First-principles data

Calculations on the neutral point defect Li_{i} in γ-sodium ferrite (supercell size: 32 atoms) with PBEsol (remark: doubtful) yield a total magnetic moment per cell of 0.359 Bohr magnetons and a maximum spin magnetic moment on a single atom of 3.467 Bohr magnetons. With BLYP, we obtain for a (11-20) slab of RhF3 (rhodium trifluoride) (space group R-3c) (d_slab = 9.8 Å) an electron affinity χ of 6.5 eV. With GFN1-xTB (tight binding), we obtain for the neutral point defect Vac_{C} (site 1 of 4) in C2Si (space group P3m1) (-1.2% equibiaxial strain in (0001) ∥ cubic {111}, supercell size: 24 atoms) a calculated highest occupied to lowest unoccupied eigenvalue gap of 1.702 eV. Calculations on a sheet of AlGa7Te4Se4 with PBEsol yield a ⟨dNN⟩ of 2.495 angstrom, a thickness between the outermost atoms of 4.887 angstrom, a lattice parameter a of 7.803 angstrom, an avg. distance from Ga to its 4 NNs of 2.542 angstrom and an avg. distance from Al to its 4 NNs of 2.475 angstrom.